Calculated properties

## amorphous HfO$_{2}$ surface with OH at an areal density of 6.7 nm⁻², O atom (bonded to C; one of 2 alike) of intact adsorbed Co(CO)3(NO), at a coverage of 0.84/nm²
r2SCAN+rVV10 results
remark: one small patch, and a learned potential made the glass
length of the O–C bond: 1.14 Å
height h above the top non-H atom of the adsorbate-free slab: 2.1 Å

## (101) surface of α-cristobalite SiO$_{2}$ with a single-silanol density of 4.9 nm⁻², O atom (in C8H24N4O3Ta; bonded to C, O and Ta) of the adsorbed product of the step O-Ta(NMe2)4* + O3 → O-Ta(NMe2)3(NMeCH2-OOOH)* (earlier: Ta(NMe2)5 binds at O-H and loses NMe2 as HNMe2), at a coverage of 0.61/nm²
r2SCAN+rVV10 results
remark: the product may have lower forms
length of the O–C bond: 1.47 Å
O–O bond length: 1.47 Å
length of the O–Ta bond: 2.45 Å
height h above the top non-H atom of the adsorbate-free slab: 2.3 Å

## chlorinated rutile TiO2(110), with 2.6 terminal Cl and 2.6 bridging Cl per nm², O atom (bonded to C, and to Ti of the surface) of intact adsorbed HCOOH, coverage 0.87 per nm²
r2SCAN+rVV10 results
length of the O–C bond: 1.23 Å
O–Ti bond length to the surface: 2.05 Å
height h above the top non-H atom of the adsorbate-free slab: -0.5 Å

## bare Al(111), O atom (in CO; bonded to C) of the adsorbed product of the step CoCp(CO)2 → Co(C5H5)(CO)* + CO*, coverage 0.91 per nm²
r2SCAN+rVV10 results
remark: the product may have lower forms
length of the O–C bond: 1.15 Å
height h above the top non-H atom of the adsorbate-free slab: 3.2 Å

## bare Cu(111), O atom (bonded to C and Al, and to Cu of the surface; one of 2 alike) of intact adsorbed Al(OMe)3, coverage 1.14 per nm²
r2SCAN+rVV10 results
length of the O–C bond: 1.42 Å
length of the O–Al bond: 1.77 Å
O–Cu bond length to the surface: 2.10 Å
height h above the top non-H atom of the adsorbate-free slab: 2.2 Å

## pristine TiN (100) facet, O atom (bonded to C, and to Ti of the surface) of intact adsorbed HCHO, at a coverage of 0.86/nm²
r2SCAN+rVV10 results
length of the O–C bond: 1.43 Å
O–Ti bond length to the surface: 1.82 Å
height h above the top non-H atom of the adsorbate-free slab: 1.9 Å

## clean Ge(100)-p(2×2) with buckled dimers, O atom (in C5O5W; bonded to C; 5.1 Å above the adsorbate-free surface's top heavy atom) of reacted W(CO)6 (split into C5O5W (on Ge) and CO (on Ge)), at a coverage of 0.78/nm²
r2SCAN+rVV10 results
remark: other products may be lower
length of the O–C bond: 1.15 Å